Calculations on diffusion of interstitial Ir along the Σ3(112)[1-10] symmetric tilt grain boundary of IrAl with the CsCl structure with RPBE (remark: not checked against measurements) yield a segregation energy from the same defect in bulk IrAl (negative if bound) of -2.08 eV.